First-principles data

Task: estimate the WC result for a (110)-oriented surface of cubic CaMgGe (space group F-43m) (4.8 Å thick) (remark: doubtful: it includes the strain energy of another functional's geometry).
Answer: surface energy γ 0.8 J/m^2

Task: estimate the DFT-PBE result for MgAgAs-type YAuPb.
Answer: heat of formation -0.7 eV per atom